| formula | space group | system | theory | remark | result |
|---|---|---|---|---|---|
| gas-phase reaction CH2ICHO → CH2CO + HI | - | - | transition-state theory on PBE0-D3(BJ)//ωB97M-V with Lindemann falloff | the same calculation in ωB97M-V missed its lab check on main-group rates | log10 of the rate coefficient in s⁻¹ at 300 °C with N2 as bath gas at 100 Pa -4.3 |
| clean TiSi2(001) with the C54 structure | - | dicarbonyl(methylcyclopentadienyl)(nitrosyl)molybdenum adsorbed, 1.57 nm² cell | rev-vdW-DF2//r²SCAN+rVV10 | not checked against measurements; the adsorbed molecule has a nearly broken bond; the slab has a lower form | molecular E_ads, negative for exothermic adsorption -4.21 eV |
| oxygen–palladium neutral-atom pair in isolation | - | lowest electronic state found, relative to the separate atoms | scalar-relativistic CCSD(T) | not checked against measurements | potential energy of interaction with the atoms 0.7 Å apart 219.4 eV; potential energy of interaction with the atoms 0.8 Å apart 125.4 eV; potential energy of interaction with the atoms 0.9 Å apart 73.57 eV; potential energy of interaction with the atoms 1 Å apart 43.15 eV; potential energy of interaction with the atoms 1.1 Å apart 24.56 eV; potential energy of interaction with the atoms 1.2 Å apart 13.07 eV |
| silanol-terminated SiO2 (α-cristobalite, (101) face) with 4.9 single ≡Si–OH sites per nm² | - | C atom (in a molecule with no bond to the surface; bonded to 2 H and 2 C; one of 2 alike) of intact adsorbed (benzene)(1,3-cyclohexadiene)ruthenium, coverage 0.61 per nm² | PBEsol ΔSCF on r²SCAN+rVV10 geometries | not checked against measurements | core-level C 1s binding-energy shift (relative to C bonded to 2 H and 2 C in gaseous Ru(C6H6)(chd)) 0.22 eV |
| bare Ru(0001) | - | tetrakis(dimethylamido)hafnium adsorbed on a full inhibitor layer of butylphosphonic acid (bound by BuPO3H2 → PC4H10O3* + ½ H2; 5.7 per nm²), less one molecule per cell,, 1.57 nm² cell, gas at 10 Pa | transition-state theory on optB88-vdW//r²SCAN+rVV10 | not checked against measurements; the reference layer relaxed to a lower form; with estimated vibrations | log10 of the equilibrium fractional coverage by the intact molecule at 250 °C, ignoring reactions -7.9 |
| Si0.5Ge0.5(100) 2×1 with a single H bonded to each dimer atom | - | etch step (*Ge)2(*SiH)GeH + F2(g) → (*Ge)(*SiH)GeHF + *GeF (F2 breaking the Ge-Ge back bond), 1.22 nm² cell | ωB97M-V//r²SCAN+rVV10 | not checked against measurements; one random arrangement of the alloy | ΔE from the separated reactants to the product -5.55 eV |
| bare Co(0001) | - | reaction Zr(NMe2)4 → C8H23N4Zr* + H* (by C-H scission; Zr(NMe2)4 = tetrakis(dimethylamido)zirconium), 0.84 nm² cell, gas at 10 Pa | transition-state theory on r²SCAN+rVV10 | this method missed its lab check on sticking probabilities; crowded by its periodic images; with estimated vibrations | Arrhenius activation energy E_a with the adsorbed state as initial state, T = 250 °C 0.51 eV; log10 of the forward prefactor in s⁻¹ at 250 °C, with the adsorbed state as the initial state 13.2; log10 k_fwd (k_fwd in s⁻¹, adsorbed reactant) at 250 °C 8.3; log10 of the reverse rate constant in s⁻¹ at 250 °C 4.7; lg of the reactive collision probability at the surface at 250 °C 0.0 |
| monoclinic (P21/c) HfO2 with La on 12.5% of the cation sites and Nb on 12.5% of the cation sites | - | stress-free, one quasi-random Hf24La4Nb4O64 cell | DFT-r2SCAN | not checked against measurements | ε_∞ (mean) 4.73 |
| monoclinic ZrO2 | P21/c | Nb on Zr's site, in its lowest form at each charge | DFT-HSE06 | the supercell may bias an open shell's anisotropy; not checked against measurements | dE_f/dε for biaxial strain in the (001) plane, tension positive, q = 0 47 meV/%; strain derivative of the defect formation energy under uniaxial tension along [100], charge state 0 12 meV/% |
| adsorbed NH3 on Mo(321) with preadsorbed C at 9.0 atoms/nm² | - | 1.11 nm² cell | optB88-vdW//rev-vdW-DF2 | the same calculation in rev-vdW-DF2 missed its lab check on clean surfaces; the surface itself rearranges; the search may have missed a lower arrangement of the layer; may include a further rebuilding of the surface | E_ads (negative if bound) -1.36 eV; ΔΔE_ads vs. clean surface (positive = weaker binding) -0.17 eV |
| non-crystalline HfO2 with 6.7 surface OH groups per square nanometer | - | reaction O-H* + SiMe3(NMe2) → O-SiMe3* + HNMe2 (SiMe3(NMe2) = (dimethylamino)trimethylsilane), 1.19 nm² cell | rev-vdW-DF2//r²SCAN+rVV10 | not checked against measurements; one patch of a glass that a learned potential made | final-state energy with products adsorbed, relative to reactants at infinite separation -0.98 eV |
| gas-phase ion-pair formation e⁻ + ZnEtI → ZnEt⁺ + I⁻ + e⁻ | - | - | r²SCAN-D4//ωB97X-D3(BJ) | not checked against measurements | thermodynamic threshold energy at 0 K 7.50 eV |
| sodium–platinum neutral-atom pair in isolation | - | lowest electronic state found, relative to the separate atoms | scalar-relativistic Hartree-Fock | not checked against measurements | potential energy of interaction with the atoms 0.6 Å apart 704.2 eV; potential energy of interaction with the atoms 0.7 Å apart 412.6 eV; potential energy of interaction with the atoms 0.8 Å apart 254.6 eV |
| otherwise clean In0.25Ga0.75N(10-10) | - | reaction Mg(C5H5)2(g) + NH2* → NH(MgC5H5)* + C5H6(g) (exchange with a surface group; the two bonds swap partners) at a surface Ga atom, a neighbouring N bears H, 1.39 nm² cell | r²SCAN+rVV10 | crowded by its periodic images; one random arrangement of the alloy; the saddle covers only a later part of the step | zero-point correction to the activation barrier, from the start of the path -0.11 eV; ΔE_ZPE of the TS with respect to the separated reactants -0.07 eV |
| amorphous In-Ga-Zn-O (In:Ga:Zn = 3:1:2) | - | O atom (bonded to 1 In, 1 Ga and 1 Zn; to 1 In and 3 Zn without the defect; 3.36 Å from the defect) at interstitial H (charge +1; as a hydroxyl; nearest metals Zn at 2.4 Å, In at 2.5 Å, Ga at 2.6 Å, Ga at 2.9 Å and In at 2.9 Å) | LAK on r²SCAN geometries | such values missed their lab check; a learned potential made the glass; includes a lasting rearrangement of the glass | ¹⁷O C_Q -3.75 MHz |
| Al2O3/GaN(0001) | - | O atom (bonded to 3 Al at 1.74 to 1.87 Å; 3.6 Å from the defect's centre; 2.9 Å into the amorphous Al2O3 from the interface at the Ga face (0001) of GaN) at an O vacancy (charge +2; 2.7 Å into the amorphous Al2O3 from the interface at the Ga face (0001) of GaN) in a stack | HSE06 ΔSCF | atoms' shifts narrowly missed their lab check; one small model of the interface; the glass has partly ordered; includes a wider rearrangement of the stack; atoms move off their sites | O 1s core-electron binding energy shift (ΔCEBE), zeroed at the interior average of the amorphous Al2O3 film without the defect 0.57 eV |